| Compound | Symmetry | Method | Shear modulus [GPa] | Young's modulus [GPa] |
|---|---|---|---|---|
| Mg<sub>4</sub>GeSiO<sub>8</sub> | F-43m | r²SCAN | 117 | 290 |